Task: estimate the rev-vdW-DF2 result for the band of the Si-O stretch of OH bonded to Si (mixed with the motion of the slab's own bonds; 2 modes per cell) at the reacting site before the step O-SiH2I* + H2O → O-SiH2(OH)* + HI (earlier: SiH2I2 binds at O-H and loses I as HI) on α-cristobalite SiO$_{2}$(101) surface with 4.9 single silanol groups per nm² (simulation cell of 1.6 nm²).
Answer: average length of the bonds undergoing the stretching vibration 1.640 Å